Calculated properties

When model 154264 of the silicon (001) surface with an extra 1 O, 1 Si and 1 H is calculated with DFT (r2SCAN), the E − E$_{start}$ is -0.68 eV. We ran PBEsol on HfO2: the (−111) surface of monoclinic HfO2 with 5 F and 1 H added, and 2 O removed, structure 114c12 and found that its E − E$_{start}$ is -1.40 eV.